- K₅InBr₆ (#12): r²SCAN+rVV10 electron effective mass at 4° from the a axis 0.68 m0, b-axis electron effective mass 0.71 m0, electron effective mass me* at 4° from the (001) normal 2.1 m0
- CaSc₄Zn₅ (#123): DFT-r2SCAN product of resistivity and electron mean free path along the least favourable axis 24.6 ×10⁻¹⁶ Ω m²
- Ca₂PdPt₄Sb₃ (#115): DFT-r2SCAN spectral position of the reflectivity minimum 410 nm, dip reflectance 35 %
- KTlSc₂S₄ (#187): DFT-r2SCAN theoretical band gap 1.74 eV
- KTlGeTe₂S (#12): r²SCAN+rVV10 enthalpy of formation -0.60 eV/atom
- Na2YGaCl6 (R3): r²SCAN+rVV10 number of electrons in occupied 4d states per Y atom 1.6, number of electrons in occupied 4s states per Ga atom 1.9, normalized first moment of the occupied Ga 4s projected density of states about the VBM -2.38 eV, number of electrons in occupied 4p states per Ga atom 0.8, number of electrons in occupied 3p states per Cl atom 5.5, normalized first moment of the occupied Cl 3p projected density of states about the VBM -2.39 eV
- K2AgAs (Cmcm): r²SCAN+rVV10 K0 25 GPa
- LiCd₂AlTe₄ (#82): r²SCAN+rVV10 normalized first moment of the occupied Te 5p projected density of states about the VBM -1.80 eV
- C16H13ClN2O3 (Cc): r²SCAN+rVV10 CBM effective mass 3.10 m0
- ScTa2Fe3 (P4/mmm): DFT-r2SCAN Drude plasma frequency 3.17 eV, Fermi-surface rms average of vF 3.31 ×10⁵ m/s, figure of merit ρ0λ 17.5 ×10⁻¹⁶ Ω m², minimum plasma energy ħω_p 3.10 eV, maximum plasma frequency 3.20 eV, ρλ product along the best axis 17.4 ×10⁻¹⁶ Ω m²
- ScAl₂Si (#139): DFT-r2SCAN enthalpy of formation -0.40 eV/atom
- Pm6IrO12 (R-3): DFT-r2SCAN me* (DOS) 13 m0, effective DOS Nc (T = 300 K) 1.2e+21 cm^-3, energy of the next same-spin conduction band above the lowest conduction band 0.01 eV, hole effective mass mp* 5.8 m0, valence-band density-of-states effective mass 6.5 m0, VB effective density of states at room temperature 4.1e+20 cm^-3
- CaMn₃P₂ (#12): DFT-r2SCAN V/N 17.6 Å3/atom
- CsLaZn₂Cl₈ (#148): r²SCAN+rVV10 shifted to the HSE06 gap ordinary refractive index at 589 nm 1.74, refractive index nc at 589 nm 1.76
- Ag₄As (#87): DFT-r2SCAN C11 120 GPa, C12 82.6 GPa, C13 89.5 GPa, C33 114 GPa, C44 29.9 GPa, C66 18.5 GPa
- Y₈CuGa₂ (#12): DFT-r2SCAN C11 72.6 GPa, C12 36.2 GPa, C13 40.2 GPa, C22 87.3 GPa, C23 39.1 GPa, C33 69.4 GPa
- KCa₂MnCl₈ (#10): r²SCAN+U+rVV10 net magnetic moment μ 0.00 Bohr magnetons per atom
- LaZnFe2O6 (Pm): r²SCAN+U shifted to the HSE06 gap theoretical onset energy in excess of the band gap Eg 0.32 eV, threshold energy for direct absorption of 10 per micrometer 1.23 eV, direct optical absorption coefficient α at λ = 589 nm 20 per μm, ideal solar conversion efficiency of a 0.5 micron thick PV cell without phonon-assisted absorption 21.8 %
- Pd₂Pt₃Ge₂ (#12): DFT-r2SCAN imaginary part of the interband dielectric function at 3 eV 12, imaginary part of the interband dielectric function at 5 eV 7.9
- Ca5Pt2Bi (I4/mcm): DFT-r2SCAN Vzz(Bi) 5.84 ×10²¹ V/m², asymmetry parameter of the electric field gradient at Bi 0.00, modulus of the bismuth nuclear quadrupole coupling e²Qq/h 59.6 MHz, highest pure quadrupole resonance frequency of bismuth 9.93 MHz
- La3NiPt2Zn3 (P-62m): DFT-r2SCAN (remark: metallic, and in good metals electrons carry most of the heat) K/G 3.29, longitudinal speed of sound 3.57 km s⁻¹, shear sound velocity 1.66 km s⁻¹, mean sound speed 1.87 km s⁻¹, Debye temperature 201 K, amorphous limit of the lattice thermal conductivity 0.50 W/(m·K)
- C₁₆H₁₄ (#4): r²SCAN+rVV10 me* (DOS) 5.6 m0, effective DOS Nc (T = 300 K) 3.3e+20 cm^-3, energy difference between the first and second conduction bands 0.00 eV, hole effective mass mp* 4.8 m0, valence-band density-of-states effective mass 7.9 m0, VB effective density of states at room temperature 5.6e+20 cm^-3
- HfNiCuAl (#187): DFT-r2SCAN bare intraband plasma frequency ħω_p 3.50 eV, lowest principal unscreened plasma frequency 2.02 eV, energy of the lowest-lying plasmon 15.28 eV, absorptance averaged over the solar spectrum in the opaque limit 49 %, visible transmittance T_vis at a film thickness of 10 nm 27 %, hyperbolic bandwidth 0.00 eV
- Rb₂CoAuO₄ (#38): r²SCAN+U Vzz(Co) 13.6 ×10²¹ V/m², asymmetry parameter of the electric field gradient at Co 0.11, modulus of the cobalt nuclear quadrupole coupling e²Qq/h 139 MHz, highest pure quadrupole resonance frequency of cobalt 29.6 MHz
- Pb₃Ga₃Ge₂SbO₁₄ (#150): r²SCAN with spin–orbit coupling spin-orbit-induced spin splitting in the valence band 13 meV, conduction band spin-splitting energy 0.00 meV
- C₂₈H₂₈Br₂N₄O₁₀Zn (#2): DFT-HSE06 theoretical Eg^dir 3.50 eV, theoretical band gap including spin-orbit coupling 3.44 eV
- NaCdF4 (P21/c): DFT-r2SCAN splitting between the top valence band and the next same-spin band 0.00 eV, separation of the valence-band edges of the two spin channels 0.04 eV
- Ca₄Te₃Se (#65): r²SCAN+rVV10 dNN(Ca–Se) 3.05 Å, dNN(Ca–Te) 3.12 Å
- C₁₄H₁₃N₃O₃ (#9): r²SCAN+rVV10 average Bader volume of C 9.5 Å3, average Bader volume of H 5.6 Å3, average Bader volume of O 15.9 Å3, average Bader volume of N 14.1 Å3
- Mn3VBr8 (R-3m): r²SCAN+U+rVV10 Vzz(Mn) 0.35 ×10²¹ V/m², asymmetry parameter of the electric field gradient at Mn 0.29, modulus of the manganese nuclear quadrupole coupling e²Qq/h 2.83 MHz, highest pure quadrupole resonance frequency of manganese 0.834 MHz, Vzz(V) -0.108 ×10²¹ V/m², asymmetry parameter of the electric field gradient at V 0.00
- Na2Li2ZrSe4 (C2/m): DFT-HSE06 theoretical band gap 1.63 eV
- Ba6Rh2Pt (P-31m): DFT-r2SCAN magnetic polarization J 0.029 T, spin polarization at the Fermi level -13 %